Calculated properties

Compound	Method	Remark	Closest Zr-Zr contact distance [Å]
Σ7 (41-50)[0001] symmetric tilt grain boundary in hcp Zr	r2SCAN	r2SCAN puts another bulk phase lower; a lower structure may exist; may depend on the cell's size; the boundary is a wide layer	2.86